DFT results

| Compound | Space group | System | Functional | Remark | Surface energy σ [J/m2] |
|---|---|---|---|---|---|
| (0 1 0)-oriented HfSnGe2O8 surface | Cmmm | 9.9 Å thick | HISS+SOC | doubtful: it includes the strain energy of another functional's geometry | 1.46 |
| (0 1 0)-oriented LaCrOSe2 surface | C2/m | 7.7 Å thick | r2SCAN meta-GGA | - | 1.00 |